First-principles data

GGA-PBE predicts that the (10-10) surface of BaAlGe (space group P-6m2) has a surface energy of 0.7 J/m2.
r²SCAN predicts that the (100) surface of Ca<sub>2</sub>AuSi (space group C2/m, no. 12) has a surface energy of 0.6 J/m2.
r²SCAN predicts that the (10-10) surface of SrPt (space group P6<sub>3</sub>/mmc, no. 194) has a surface energy of 0.7 J/m2.
r²SCAN gives the (101) surface of BaLa<sub>2</sub>PdO<sub>5</sub> (space group P4/mbm, no. 127) a surface energy of 1.1 J/m2.
r²SCAN predicts that the (11-23) surface of hR24-tungsten triboride has a surface energy of 3.0 J/m2.
GGA-PBE gives the (001) surface of CsSr<sub>4</sub>Pt<sub>2</sub>Ag<sub>2</sub> (space group Immm, no. 71) a surface energy of 0.1 J/m2.
r²SCAN+rVV10 gives the (001) surface of BaTh3Ir2Pt2 (space group Pmmn) a surface energy of 0.3 J/m2.
r²SCAN+rVV10 gives the (01-11) surface of ZrCu<sub>2</sub>P<sub>2</sub> (space group P-3m1, no. 164) a surface energy of 1.0 J/m2.
GGA-PBE gives the (111) surface of Pt<sub>2</sub>Hg (space group Fd-3m, no. 227) a surface energy of 0.6 J/m2.
GGA-PBE predicts that the (110) surface of CaLuPd<sub>2</sub> (space group Fm-3m, no. 225) has a surface energy of 0.8 J/m2.
GGA-PBE gives the (211) surface of Th<sub>2</sub>Pd (space group I4/mcm, no. 140) a surface energy of 1.2 J/m2.
r²SCAN+rVV10 predicts that the (10-11) surface of TcRh (space group P-6m2) has a surface energy of 3.3 J/m2.